Simulation summary

rhombohedral BaTiO₃ [No. 160], interstitial nickel atom (Niᵢ) by r²SCAN with HSE06 band edges (remark: a lower state may be missing; such peaks were too low in GaN) => emission peak if radiative (hole capture at charge +1) 1.55 eV